Computed values

At the r2SCAN ΔSCF level, interstitial H next to interstitial H in monoclinic HfO2 [P21/c] (charge 0, atom: Hf with 2 H at 2.03 to 2.09 Å and 7 O at 2.07 to 2.25 Å, 2.0 Å from the defect) (remark: such values missed their lab check, which had only other elements; the frozen core may make Hf's shifts 10 to 20% too large) shows an E_B(Hf 4f) − E_B(Hf 4f, perfect crystal) of 0.00 eV, an initial-state contribution to the Hf 4f core-level shift relative to the perfect crystal of 0.05 eV and a screening contribution to the Hf 4f binding-energy shift with respect to the pristine crystal of -0.05 eV.

According to HSE06 ΔSCF on r2SCAN geometries, S on O's site in alpha-quartz GeO2 [P3121] (charge 0, atom: O with 2 Ge at 1.75 Å, 3.0 Å from the defect) (remark: such values missed their lab check) has an E_B(O 1s) − E_B(O 1s, perfect crystal) of -0.24 eV.

According to rev-vdW-DF2 on r2SCAN+rVV10 geometries, one Cs atom on free-standing pristine hexagonal bilayer SiO2 (remark: not checked against measurements) has a ΔE‡ for passage through the sheet, relative to the landing site of 2.94 eV.

According to ωB97M-V/C-PCM//B3LYP-D4 with no outer waters, the binding of the HS⁻ anion to [Cu(H2O)6]²⁺ yielding [Cu(HS)(H2O)4]⁺ + 2 H2O in water (ligand, in any protonation state: sulfide) (remark: the same calculation in ωB97M-V/SMD missed its lab check) has a base-10 logarithm of the binding constant K at 25 °C of 14.3.

According to rev-vdW-DF2, one tin atom incorporated on the tantalum sublattice of Al3Ta at 1.3 Å below the aluminum-terminated (110) face (Sn shifts off the site during geometry optimization) has a z(Sn) − z(top atoms of clean surface) of 0.97 Å, a Sn offset from the lattice site of 2.23 Å, a distance between Sn and the closest Al atom of 2.86 Å, a Bader net atomic charge Q(Sn) of -0.41 e and a max. host atom displacement of 0.24 Å.

According to HSE, a H–H defect pair (H_i–H_i) in hexagonal boron nitride (at the measured lattice, charge -1, spin 1/2, about C2h symmetry, nucleus: H with 1 H at 0.97 Å and 1 B at 1.41 Å, part of the defect and with the most spin, mean of 2 alike) (remark: this charge is never the stable one) has a smallest-magnitude principal value of the ¹H hyperfine tensor of 276 MHz, an intermediate-magnitude principal value of the ¹H hyperfine tensor of 281 MHz and a ¹H HFC A_zz (principal value of largest magnitude) of 339 MHz.

According to PBEsol ΔSCF on r2SCAN+rVV10 geometries, a surface Co atom (bonded to 7 Si, and to S of the adsorbate; 0.3 Å below the adsorbate-free surface's top heavy atom) beside intact adsorbed MeSH on clean CoSi2(111) surface with Si–Co–Si trilayer termination (coverage = 0.91/nm2) (remark: its lab check passed, but had no case like this; its calibration, in a metal, may not carry over) has a binding energy of the Co 2p3/2 photoemission line (zero at the Fermi level, calibrated using one measured line) of 778.46 eV.

According to RPBE//r2SCAN+rVV10, the reaction SiH3Cl(g) → SiH3* + Cl* (dissociative adsorption) at neighbouring atoms of two dimers in one row (bare Ge and bare Ge) on otherwise hydrogen-covered silicon (001)-(2×1) surface (slab model with a 2.36 nm² lateral cell) (remark: r2SCAN+rVV10 missed its lab check on barriers) has a transition-state energy relative to the adsorbed state of 0.17 eV, an apparent activation energy (TS relative to the separated reactants) of 0.23 eV, an E_a,rev of 1.56 eV and an overall activation energy, largest rise from any state to a later one of 0.23 eV.

According to r2SCAN+rVV10, Er-substituted wurtzite AlN (25% cation-site substitution) (zero stress, one Al36Er12N48 special quasirandom structure (SQS)) (remark: this method missed its lab check) has an electromechanical coupling coefficient k_t² of 11.8 %.

At the DD-PBE0 level, an interstitial O2 molecule in amorphous InGaZnO4 (at a site beside a void where it rests at charge 0 as a triplet O2 molecule, with O bonded to In at 2.63 Å, and O bonded to no metal, Fermi level at the conduction band minimum, against O2 gas) (remark: a learned potential made the glass; not checked against measurements, and a related check on crystals missed; without dispersion; one site in one model) shows an energy required to form the defect in charge state 0 of 0.55 eV, an energy required to form the defect in charge state -1 of -0.04 eV and an energy required to form the defect in charge state -2 of -0.91 eV.

At the r2SCAN+rVV10 + transition-state theory with a kT/h prefactor level, a near-interface C dangling bond with three Si neighbours in SiO2 on the polar 4H-SiC surfaces (0.8 Å into the 4H-SiC from interface 2, the C face, (000-1), of 4H-SiC against SiO2, total charge 0, reaction: C• + H2O → C-OH + H) (remark: one path at one site in one model; not checked against measurements) shows a log10 k_f (k_f in s⁻¹, ZPE-corrected) at 125 °C of -13.3, a log10 k_f (k_f in s⁻¹, ZPE-corrected) at 400 °C of -2.4, a log10 of the ZPE-corrected reverse rate constant in s⁻¹ at 125 °C of 3.7 and a log10 of the ZPE-corrected reverse rate constant in s⁻¹ at 400 °C of 7.7.

According to r²SCAN, the (21-33) twin grain boundary in AlB2-structure TiB2 (remark: not checked against measurements) has a work of separation (W_sep) of 3.22 J/m2.

According to ωB97M-V//ωB97X-D3(BJ), the gas-phase ion-pair formation e⁻ + SeH(NCO) → SeH⁺ + NCO⁻ + e⁻ (remark: not checked against measurements) has a 0 K thermochemical threshold energy of 8.72 eV.

At the r2SCAN+rVV10//rev-vdW-DF2 level, RuO4 adsorbed on the Ru(0001) surface precovered with 9.8 × 10^14 O atoms/cm² (slab area 1.02 × 10⁻¹⁴ cm² per cell) (remark: the same calculation in rev-vdW-DF2 missed its lab check on clean surfaces; an adsorbed state may be short-lived; it may split as it lands; a ligand has nearly left the adsorbed molecule; it binds differently on the clean surface) shows a change in adsorption energy relative to the clean surface (positive = weaker binding) of 2.44 eV.

According to transition-state theory on HSE06-D3(BJ)//r2SCAN+rVV10, the reaction C3H9OSi* + H2O → C3H10OSi + OH* at a full inhibitor layer of (dimethylamino)trimethylsilane (bound by SiMe3(NMe2) + H* → SiC3H9* + C2H7N; 3.0 per nm²) on hydroxylated m-ZrO2(-111) surface (4.5 bridging OH/nm²) (A = 1.33 nm², P = 10 Pa) (remark: r2SCAN+rVV10 missed its lab check on layers' densities and losses; a higher saddle may lie on the way) has a log₁₀ of the net reaction rate per surface site (s⁻¹) at 150 °C, side reactions ignored of -3.7, a log₁₀ of the net reaction rate per surface site (s⁻¹) at 250 °C, side reactions ignored of -1.9, a log₁₀ of the net reaction rate per surface site (s⁻¹) at 350 °C, side reactions ignored of -1.3 and a log₁₀ of the net reaction rate per surface site (s⁻¹) at 450 °C, side reactions ignored of -1.1.

According to RPBE on rescaled rev-vdW-DF2 geometries, Mo in place of one Ti atom 2.2 Å below the Ti(0001) surface (remark: the same calculation in rev-vdW-DF2 missed its lab check on pure metals; magnetic, but relaxed without spin) has a substitutional energy of Mo at the Ti site (μ_Mo and μ_Ti from the pure solids) of 0.42 eV.

According to r2SCAN+rVV10//rev-vdW-DF2, the SiH4 + Cl → SiH3 + HCl reaction with all species adsorbed on Cu(111) (remark: the same calculation in rev-vdW-DF2 missed its lab check) has an activation barrier with respect to the separately adsorbed reactants of 1.02 eV.

At the ωB97M-V//ωB97X-D3(BJ) level, gaseous AlH(tBu) (name: (tert-butyl)hydridoaluminium) shows a contribution of aluminum 3p atomic orbitals to the molecular orbital that loses an electron on vertical ionization of 48 %, a contribution of aluminum 3s atomic orbitals to the molecular orbital that loses an electron on vertical ionization of 21 %, a contribution of carbon 2p atomic orbitals to the molecular orbital that loses an electron on vertical ionization of 13 %, a contribution of hydrogen 1s atomic orbitals to the molecular orbital that loses an electron on vertical ionization of 10 %, a fraction of the orbital vacated by vertical ionization not spanned by the occupied free-atom shells of 6 % and a root-mean-square radius of the orbital emptied on vertical ionisation of 1.9 Å.

According to optB88-vdW//rev-vdW-DF2, the reaction H2* → 2 H* on Si-terminated tetragonal MoSi2(112) precovered with 3.2 CH per nm² (slab area 1.24 × 10⁻¹⁴ cm² per cell) (remark: the same calculation in rev-vdW-DF2 missed its lab check on clean surfaces' barriers; the surface itself rearranges) has an activation energy from the adsorbed reactant of 0.62 eV, an E_a of the reverse step, with the products adsorbed apart as the reference of 1.94 eV and an E_a,app (from the gas-phase reactant) of 0.52 eV.

According to LAK on r2SCAN geometries, an O atom (bonded to 1 In and 2 Ga; 3.73 Å from the defect) at interstitial H (charge -1; as a hydroxyl; nearest metals In at 2.6 Å, In at 2.6 Å, In at 2.7 Å, Ga at 2.8 Å and Ga at 2.9 Å) in a-InGaO (In:Ga = 3:1) (remark: such values missed their lab check; a learned potential made the glass; it may ionize in a larger cell; metals trap two of the electrons, and in HSE06 such forms are almost never as stable as charge +1) has a ¹⁷O quadrupolar coupling constant C_Q of 5.64 MHz.

At the r²SCAN level, cation-codoped polar orthorhombic HfO2 containing Al (6.25% of cation sites) and Ta (6.25% of cation sites) (zero stress, one Hf28Al2Ta2O64 special quasirandom structure (SQS)) shows an ε_r^S (static, mean) of 22.9, a static dielectric constant along the long a axis at fixed strain of 19.1, an ε_b at fixed strain (static) of 25.2 and a static dielectric constant along the polar c axis at fixed strain of 24.4.

According to r²SCAN, MgPd5P [P4/mmm] (structure optimized with r2SCAN) has an areal ballistic conductance for transport normal to the (001) plane of 0.452 ×10¹⁵ S/m², an areal ballistic conductance for transport normal to the (100) plane of 0.337 ×10¹⁵ S/m², an areal ballistic conductance for transport normal to the (110) plane of 0.360 ×10¹⁵ S/m², an areal ballistic conductance for transport normal to the (101) plane of 0.405 ×10¹⁵ S/m² and an areal ballistic conductance for transport normal to the (111) plane of 0.402 ×10¹⁵ S/m².

According to r2SCAN+rVV10, one CO molecule in amorphous SiBCN with 8 at.% H (Si28B24N54C8H10 model) (bottleneck in one cell, ring of 8 Si + 3 B + 11 N, center 2 Å from the closest atom of the pristine glass, closest contact d(O–H) = 2.20 Å) (remark: not checked against measurements; the glass is a bond-switching model; for the intact gas, which may also react with the glass) has an activation energy for permeation, from the gas phase to the top of the easiest path through the glass of 0.98 eV and a ZPE-corrected minus uncorrected permeation barrier of 0.05 eV.

At the r²SCAN level, the fcc iridium (111) junction containing 6.9 boron atoms per square nanometre at the interface (from the lower lead upward, close-packed rows aligned, the leads mutually twinned) (remark: this method missed its lab check; an idealized interface) shows a W_sep at the weakest cut of 4.71 J/m2.

At the r2SCAN+rVV10//rev-vdW-DF2 level, the reaction CC(O)CC(C)O* → CC(O)CCO* + C* on Mo(321) (remark: not checked against measurements) shows a Δ_rE for separately adsorbed species of -0.09 eV.

At the ωB97M-V//r2SCAN+rVV10 level, the reaction Y* + 3 F* + NH3(g) → Y vacancy + YF3(NH3)(g) at a top Y atom (originally bonded to 8 F) on YF3(010) (1.66 nm² cell) (remark: not checked against measurements) shows an overall reaction energy per removed atom of 5.31 eV.

At the B2GP-PLYP-D3(BJ)//ωB97X-D3(BJ) level, the gas-phase dissociative ionization e⁻ + Si(OEt)4 → Si(OEt)3 + OEt⁺ (rearranged) + 2 e⁻ (remark: not checked against measurements) shows a 0 K thermochemical threshold energy of 11.60 eV.

At the rev-vdW-DF2//r2SCAN+rVV10 level, the reaction Hf(NMe2)4 → Hf(NMe2)3* + NMe2* (Hf(NMe2)4 = tetrakis(dimethylamido)hafnium) at a full inhibitor layer of 3-hexyne (bound by hexyne + H* → C6H11*; 2.8 per nm²), less one molecule per cell, on native copper oxide modeled as Cu2O(100) with 5.6 bridging OH nm⁻² (1.43 nm² of surface per supercell) (remark: not checked against measurements; a product has no bond to the surface, and might desorb) shows an energy change of reaction from isolated reactants to adsorbed products of -0.59 eV.

At the transition-state theory on HSE06-D3(BJ)//r2SCAN+rVV10 level, H2 adsorbed on a full inhibitor layer of acetylacetone (enol) (bound by Hacac + OH* → C5H7O2* + H2O; 3.1 per nm²) on amorphous Ta2O5 surface bearing 4.7 OH groups per nm² (1.27 nm² of surface per supercell) (remark: r2SCAN+rVV10 missed its lab check on layers' densities and losses; one patch of a glass that a learned potential made; the slab has a lower form) shows a molecular desorption activation energy from the local Arrhenius slope at 250 °C of 0.03 eV, a log10(k_des/s⁻¹) for molecular desorption at 150 °C of 12.2, a log10(k_des/s⁻¹) for molecular desorption at 250 °C of 12.3, a log10(k_des/s⁻¹) for molecular desorption at 350 °C of 12.3 and a log10(k_des/s⁻¹) for molecular desorption at 450 °C of 12.3.

At the RPBE level, Ti at the coincidence interface of Ru(0001) with Al-terminated α-Al2O3(0001) (A = 0.76 nm² per solute, coincidence lattice of 3:1 surface meshes, azimuthal rotation 30°, Al2O3 strained by -1.6% and -1.6%) (remark: not checked against measurements; an idealized interface, with no sites tried inside the Al2O3; the cell's two interfaces act on each other across the thin layer) shows a segregation energy at the most stable site, relative to a substitutional site in bulk Ru (negative = favorable segregation) of -0.62 eV.

According to rev-vdW-DF2//r2SCAN+rVV10, the etch step (*O)3SiH + HF(g) + HF(g) → (*O)2SiHF + *OH + HF(g) (HF breaking the Si-O back bond, with a second HF as the proton's relay) on α-cristobalite SiO2(101) with 4.9 Si-H per nm² (simulation box with 1.63 nm² in-plane area) (remark: not checked against measurements) has a pre-reaction coadsorption energy of the two molecules (negative values indicate binding) of -0.70 eV, an E(separated products) − E(separated reactants) of 0.15 eV, a reaction energy ΔE at the most favourable site found (isolated reactants to isolated products) of -0.38 eV and a reaction energy from separated reactants to adsorbed products of -0.17 eV.

At the r2SCAN+rVV10 level, In-doped rocksalt Ga0.75Sc0.25N with 4.17% of the cation sites substituted (zero stress, one Ga34Sc12In2N48 special quasirandom structure (SQS)) shows an average Bader charge of Ga of 1.71 e, an average Bader charge of Sc of 1.93 e, an average Bader charge of In of 1.70 e and an average Bader charge of N of -1.76 e.